Computed values

| formula | symmetry | case | functional | remark | isotropic ⁸⁹Y hyperfine coupling a [MHz] | axial ⁸⁹Y hyperfine coupling b (A∥ = a + 2b) [MHz] |
|---|---|---|---|---|---|---|
| cubic Y2O3 | Ia-3 | Zr on Y's site next to a vacancy of Y, charge -1, spin 1/2, on the Y site with 6 O at a mean 2.28 Å and the Y site with 6 O at a mean 2.28 Å, about C1 symmetry, nucleus: Y with 6 O at 2.11 to 2.40 Å, 2.4 Å from the atom with the most spin | r2SCAN on HSE06 geometries | this charge is never the stable one; the isotropic part lacks core polarization | 5.48 | -0.90 |
| HfO4Zr | Pc | Ta–Y complex (Ta_Hf–Y_Hf), polar orthorhombic phase, Hf and Zr in alternate (001) planes, charge +1, spin 1/2, about C1 symmetry, nucleus: Y with 7 O at 2.15 to 2.42 Å, part of the defect, 4.64 Å from the atom with the most spin | DD-PBE0 on HSE06 geometries | a lower, rearranged state exists; the isotropic part lacks core polarization | -2.83 | -1.66 |